{"formula": "bixbyite indium oxide", "case": "Al at the In position complexed with Mg at the In position, charge 0, spin 1/2, on the In site with 6 O at a mean 2.18 Å and the In site with 6 O at a mean 2.19 Å, about C1 symmetry, nucleus: In with 6 O at 2.13 to 2.35 Å, 2.35 Å from the atom with the most spin", "xc": "r²SCAN on HSE06 geometries", "remark": "a lower, rearranged state exists; the isotropic part lacks core polarization", "¹¹⁵In isotropic hyperfine constant [MHz]": -39.8, "b(¹¹⁵In) (A∥ = a + 2b) [MHz]": -2.09}